{"formula": "W2C", "sg": "P-31m", "case": "dissolved Ti, rich limits set by the pure elements or spontaneous vacancies, ignoring other compounds", "xc": "optB86b-vdW on r2SCAN geometries", "remark": "the same calculation in r2SCAN missed its lab check", "equilibrium activation energy of diffusion by W vacancies, from its most stable site (W-rich) [eV]": 4.64, "equilibrium activation energy of diffusion by W vacancies, from its most stable site (C-rich) [eV]": 4.57}